{"formula": "low-quartz SiO2 (0001) surface covered with geminal silanols at 9.7 OH groups per nm²", "case": "etch step (*O)2SiF(OH) + HF(g) + H2O(g) → (*O)2SiF2 + H2O(g) + H2O(g) (HF replacing OH, with H2O as the proton's relay), 1.44 nm² cell", "xc": "HSE06-D3(BJ)//r²SCAN+rVV10", "computed gap of the thin slab with its surface states (before the step) [eV]": 7.45, "highest occupied level of the slab (before the step, relative to vacuum) [eV]": -9.12, "lowest unoccupied level of the slab (before the step, relative to vacuum) [eV]": -1.67, "computed gap of the thin slab with its surface states (after the step, with any gaseous product gone) [eV]": 7.41, "highest occupied level of the slab (after the step, with any gaseous product gone, relative to vacuum) [eV]": -9.09, "lowest unoccupied level of the slab (after the step, with any gaseous product gone, relative to vacuum) [eV]": -1.68}